{"compound": "tetragonal InY₃La₁₂", "space_group": "No. 123", "system": "point defect V(La)⁰ (site 4 of 5), 32-atom host supercell, chemical potentials taken from the elemental phases", "method": "r2SCAN+D3(BJ)", "defect formation energy [eV]": 1.7}
{"compound": "Fe4Ni3Pt", "space_group": "I4/mmm", "method": "MACE-MPA-0 (machine-learned potential)", "B0 [GPa]": 187}
{"compound": "AgAuSn8", "space_group": "C222", "method": "vdW-DF", "mean atomic volume [Å³ per atom]": 29}
{"compound": "tetragonal ZnAuZrSc", "space_group": "No. 99", "method": "HSE06", "near-Fermi-level density of states (DOS, window half-width ≈ 0.4 eV) [states/eV per atom]": 0.676}
{"compound": "tetragonal ordered Ga₂P₀.₅Sb₀.₅Bi", "space_group": "No. 111", "method": "PBEsol", "E_form [eV atom⁻¹]": 0.0}
{"compound": "monoclinic WTa₆C₇", "space_group": "No. 12", "system": "point defect V(C)⁰ (site 3 of 4), periodic cell with 56 atoms", "method": "PBEsol", "near-Fermi-level density of states (DOS, window half-width ≈ 0.4 eV) [states/eV per atom]": 0.344}
{"compound": "tetragonal MoTa₈", "space_group": "No. 139", "system": "point defect Hᵢ⁰, 27-atom host supercell, chemical potentials taken from the elemental phases", "method": "r2SCAN", "defect formation energy [eV]": -0.5}
{"compound": "cubic AgBC₄P₄", "space_group": "No. 215", "method": "PBEsol", "low-frequency dielectric constant": 4}
{"compound": "tetragonal ThOPo", "space_group": "No. 129", "system": "isolated sheet, 1 monolayer", "method": "HSE06+D3(BJ)", "theoretical band gap [eV]": 1.4}
{"compound": "1T-HfTe₂", "space_group": "No. 164", "system": "point defect Se(Te), 1 out of 18", "method": "rVV10", "energy of substitution [eV]": -0.7}
{"compound": "orthorhombic GaEr", "space_group": "No. 63", "method": "SCAN+rVV10", "theoretical band gap [eV]": 0.0}
{"compound": "monoclinic Ag₂BeSiTe₂Se₂", "space_group": "No. 5", "method": "SevenNet-l3i5 (machine-learned potential)", "isotropic shear modulus μ (Hill approximation) [GPa]": 14.74, "E_Hill [GPa]": 39.72, "ω_max(Γ) of the simulation cell [cm-1]": 471.7, "E_mix (ref. BeAg₂SiTe₄ and BeAg₂SiSe₄, both I4̄) [meV per atom]": 11.3, "Voigt-Reuss-Hill Poisson ratio ν_VRH": 0.347, "polycrystalline P-wave velocity [km s⁻¹]": 3.444}
{"compound": "monoclinic Al₃Ga₂Mg₂(110) slab", "space_group": "No. 12", "system": "11.2 Å thick", "method": "r2SCAN", "γ_surf [J m⁻²]": 0.9}
{"compound": "BaCuSi", "space_group": "P-6m2", "system": "(11-20) surface, 6.2 Å film", "method": "r2SCAN", "avg. NN distance rNN [angstrom]": 2.632, "film thickness (nucleus to nucleus) [angstrom]": 4.416, "minimum interatomic distance [angstrom]": 2.241}
{"compound": "monoclinic MnInI₃(001) slab", "space_group": "No. 12", "system": "10.6 Å thick", "method": "HSE06", "remark": "not the ground state", "theoretical band gap [eV]": 3.3}
{"compound": "tetragonal AgRuY₂C", "space_group": "No. 123", "system": "point defect Cu(Ag), 1 out of 6", "method": "PET-MAD-S 1.6 (machine-learned potential)", "energy of substitution [eV]": 0.3}